1. In-Ga-Zn oxide (amorphous, 3:1:1 metal atomic ratio), O atom (neighbours Zn at 1.90 Å (which has 4 O), Zn at 1.91 Å (5 O), In at 2.01 Å (4 O); 1.8 Å from the defect) at an O vacancy with one H 4.0 Å away (charge -1; as H on metal; the missing O was bonded to 2 In and 2 Zn; the metals nearest to the vacant site are Ga at 1.6 Å, In at 1.6 Å, Zn at 2.1 Å, Ga at 3.2 Å and Zn at 3.4 Å): LAK ΔSCF on r²SCAN geometries (remark: not checked against measurements; a learned potential made the glass; it may ionize in a larger cell; metals trap two of the electrons, and in HSE06 such forms are almost never as stable as charge +1; without the cell's charged background, about 0.2 eV higher per unit of positive charge) O 1s BE shift vs. mean O BE of the defect-free film -1.41 eV
2. MoP (P-6m2), vacancy-mediated sodium diffusion, substitutional on the Mo site, paired with V_Mo: RPBE on r²SCAN geometries (remark: not checked against measurements; a structure wasn't relaxed in its final electronic state; activation energies built on it missed their lab check) in-plane migration barrier, (001) plane 3.73 eV, upper bound on the barrier to 3D long-range migration, Em 5.08 eV, peak energy of the highest impurity–vacancy exchange step, measured from the most strongly bound impurity–vacancy pair 0.78 eV
3. In-Ga-Zn oxide (amorphous, 1:2:1 metal atomic ratio), In atom (bonded to 6 O; 3.07 Å from the defect) at an O vacancy with one H 3.5 Å away (charge -1; as H on metal; the missing O was bonded to 1 In and 2 Ga; the metals nearest to the vacant site are In at 1.5 Å, Ga at 1.7 Å, In at 2.6 Å, Ga at 2.9 Å and Ga at 3.2 Å): r²SCAN (remark: such values missed their lab check, which had only other elements; a learned potential made the glass; metals trap two of the electrons, and in HSE06 such forms are almost never as stable as charge +1) C_Q(¹¹⁵In) 218 MHz, EFG asymmetry parameter η 0.58
4. pristine Ru(0001) slab, band of the C-C stretch of CH bonded to two C and Ru (mixed with the bend of CH bonded to two C and Ru; the highest in wavenumber of 4 such; one mode per cell) at the reacting site after the step C5H5* → C5H4* + H* (earlier: Cp is adsorbed alone), 1.0 nm² surface cell: PBEsol (remark: the product may have lower forms) average length of the stretching bonds 1.429 angstrom
5. Cu (Fm-3m), cleavage through a sheet of Be on Cu sites in the (100) plane, 3.92 Be per nm² or 1 per 4 primitive cells of the plane, neutral cell, cut between atomic planes 1.79 Å apart: r²SCAN+rVV10 on r²SCAN geometries (remark: not checked against measurements) ideal work of separation to form two relaxed surfaces 4.08 J/m2
6. bare w-ZnO(10-10), ordered monolayer of the thiol C7H8S (R-SH → RS* + H*, R = benzyl, H* on a surface anion), areal density 3.98 nm⁻², 2-molecule supercell: BEEF-vdW on rev-vdW-DF2 geometries (remark: not checked against measurements) reaction energy per molecule relative to the uncoated surface and gas-phase molecules (negative = favorable) -1.94 eV
7. β-Si3N4(0001) surface with 6.0 NH2/nm² and 6.0 NH/nm², reaction N-H* + AlH3(NEtMe2) → N-AlH2(NEtMe2)* + H2 (first ligand exchange), cell area 1.50 nm²: HSE06-D3(BJ)//r²SCAN+rVV10 (remark: r2SCAN+rVV10 missed its lab check on barriers) Ea (from the adsorbed state) 1.10 eV, TS energy relative to isolated reactants 0.18 eV, activation barrier for the reverse reaction, starting from the adsorbed products 1.06 eV
8. the reaction MoO2I2* → MoOI2* + O* on Mo(110) precovered with 14.3 Al per nm², 1.12 nm² cell: optB88-vdW//rev-vdW-DF2 (remark: the same calculation in rev-vdW-DF2 missed its lab check on clean surfaces' barriers) apparent activation energy relative to the gas-phase reactant -3.76 eV, coverage-induced shift of the transition-state energy from its clean-surface value, both relative to the gas phase 1.98 eV
9. interstitial H in amorphous In-Ti oxide (In:Ti = 5:1), 155-atom sample no. 6, Fermi level at the conduction band minimum, against ½H2: HSE06 (remark: a learned potential made the glass; not checked against measurements) formation energy E^f[X^q] of the lowest-energy site, q = +1 -1.21 eV, minimum formation energy across sites in the -1 charge state, excluding non-hydride configurations at -1 0.77 eV
10. amorphous LaAlO3, reaction Al-O + H2 → Al-H + H-O of one molecule with one Al-O bond, at one 1.78 Å bond picked as typical, with the attacked Al bonded to 4 O, and the leaving O to 2 Al and 1 La at angles of 114° and 122° to the bond: r²SCAN on r²SCAN+rVV10 geometries (remark: the same calculation in r2SCAN+rVV10 missed its lab check on reaction energies; a learned potential made the glass; other bonds change too; the search is unsure in glasses with a metal) reaction energy ΔE referenced to the isolated molecule and the bare glass, negative if favorable 1.75 eV
11. single bismuth adatom at a close-packed step of Ir(100): transition-state theory on PBEsol with r²SCAN+rVV10's prefactor (remark: the same calculation in r2SCAN+rVV10 missed its lab check on barriers) ledge-diffusion hop rate per path along the step bottom at 25 °C 3000 s⁻¹, ledge-diffusion hop rate per path along the step bottom at 100 °C 180000 s⁻¹, ledge-diffusion hop rate per path along the step bottom at 250 °C 1.9e+07 s⁻¹, ledge-diffusion hop rate per path along the step bottom at 400 °C 2.5e+08 s⁻¹
12. rock-salt MgO, magnesium-site silver (Ag_Mg), μ_tot(q = 0) = 1 μB, μ_tot(q = -1) = 0 μB: HISS (remark: such values missed their lab check) vertical transition energy for radiative electron capture, initial charge state 0 3.15 eV, vertical photoionisation energy for electron release from charge state -1 5.98 eV, vertical luminescence energy for valence-band hole capture, initial defect charge -1 1.83 eV, optical ionization energy (vertical) for hole detrapping from charge 0 4.66 eV
13. Ga_Al near the Al2O3/cation-terminated In0.5Ga0.5As(001) interface, 1.6 Å into the amorphous Al2O3 from interface 2, the lower cation-terminated (001) face of In0.5Ga0.5As against Al2O3, at a site bonded to 4 O: TASK (remark: one site in one model; shallow levels aren't counted; includes a wider rearrangement of the stack) q (E_VBM ≤ EF ≤ E_CBM, In0.5Ga0.5As) 0.00 e
14. In-Ga-Zn oxide (amorphous, 2:3:1 metal atomic ratio), O atom (bonded to 2 In, 1 Ga and 1 Zn; 3.82 Å from the defect) at interstitial H (charge -1; as a hydroxyl; nearest metals Ga at 2.3 Å, Ga at 2.4 Å, In at 2.7 Å, In at 2.8 Å and In at 3.0 Å): LAK on r²SCAN geometries (remark: such values missed their lab check; a learned potential made the glass; metals trap two of the electrons, and in HSE06 such forms are almost never as stable as charge +1; includes a lasting rearrangement of the glass) ¹⁷O quadrupolar coupling constant C_Q -3.64 MHz
15. monoclinic HfO2, oxygen-site nitrogen paired with oxygen-site sulfur (N_O–S_O), q = 0, S = 1/2, 4-fold and 3-fold coordinated O sites with mean Hf–O distances of 2.20 and 2.08 Å, approximate C1 symmetry: HSE06 (remark: this charge is never the stable one) net spin magnetization summed over all Hf sites 0.04 electrons, net spin magnetization summed over all N sites 0.45 electrons, net spin magnetization summed over all O sites 0.13 electrons, net spin magnetization summed over all S sites 0.38 electrons
16. MoSi2 (I4/mmm), interstitial fluorine (F_i) diffusion, along [001], the slowest diffusion direction: PBEsol + harmonic transition-state theory on rescaled r²SCAN geometries and vibrations (remark: not checked against measurements; most of the impurity would be trapped at vacancies, so a measured diffusivity would be lower) log10 of the diffusion coefficient in m²/s at 100 °C -14.4, log10 of the diffusion coefficient in m²/s at 400 °C -10.9, log10 of the diffusion coefficient in m²/s at 800 °C -9.3, diffusion activation energy Q (from the slope of the Arrhenius plot at 400 °C) 0.58 eV, log10 of the diffusion pre-exponential factor D0 (m²/s) at 400 °C -6.5